{"formula": "CH3CH2I* → CH2CH2I* + H* on Mo(110) precovered with 10.7 O/nm²", "case": "in-plane cell area 1.12 nm²", "xc": "optB88-vdW//rev-vdW-DF2", "remark": "the same calculation in rev-vdW-DF2 missed its lab check on clean surfaces' barriers; the layer has a lower arrangement that the search missed; the barrier may be too high, as the path starts above the reactants' lowest state; the layer rearranges into a higher form than its reference, and a lower one may exist; further bonds break past the saddle", "activation barrier from the adsorbed reactant [eV]": 1.27}
{"formula": "elementary step Ni(CH2CHCH2)2* → Ni(CH2CHCH2)* + CH2CHCH2* over the Ni/Si termination of NiSi(111) after deposition of 7.8 Ni atoms per nm²", "case": "in-plane cell area 1.16 nm²", "xc": "RPBE//rev-vdW-DF2", "remark": "the barrier may be far too high, as the path may not begin at the reactant's lowest pose; it binds differently on the clean surface", "energy of the transition state less that on the clean surface, both relative to the gas [eV]": -0.77}
{"formula": "amorphous 1:1:4 indium-gallium-zinc oxide", "case": "In atom (bonded to 6 O; 3.94 Å from the defect) at interstitial H (charge -1; as H on metal; nearest metals Zn at 1.8 Å, Ga at 1.8 Å, Zn at 2.2 Å, Zn at 2.5 Å and Zn at 2.7 Å)", "xc": "LAK on r2SCAN geometries", "remark": "such values missed their lab check, which had only other elements; a learned potential made the glass; usually not the lowest form at this charge", "quadrupole coupling C_Q of ¹¹⁵In [MHz]": -172}
{"formula": "ruthenium metal", "sg": "P6_3/mmc, #194", "case": "cleavage through a sheet of Os on Ru sites in the (0001) plane, Γ_Os = 3.95 nm⁻² (1 per 4 primitive 2D cells), cell charge q = 0, cleavage between atomic planes spaced by 2.13 Å, pre-cleavage state with Os in the host", "xc": "r2SCAN", "remark": "estimated from the stress that remains", "expansion normal to the sheet [Å]": 0.02}